DFT results

According to PBEsol, half-Heusler TaRhSn has a Hill-averaged shear modulus G_H of 74.26 GPa, an E_VRH of 196.2 GPa, an elastic modulus C11 of 272.5 GPa, an elastic modulus C12 of 137.9 GPa and an elastic modulus C44 of 79.31 GPa.
At the PET-OMat-S (machine-learned potential) level, Ga3AlAs2N2 [P3m1] shows a ΔH_f of -0.13 eV atom⁻¹.
According to r2SCAN, Ga3Al2PAs4 [R3m] (-0.8% uniaxial strain along [11-20]) (remark: without LO-TO splitting) has a highest Γ-point phonon frequency of 387 cm⁻¹.
According to r²SCAN+rVV10, CaCo2O6 [P-31m, trigonal] has a calculated electronic band gap of 0.00 eV.